Q: What does PET-OMAD-S (machine-learned potential) give for MgBe3S2Te2 (R3m)?
A: The compression modulus is 59 GPa.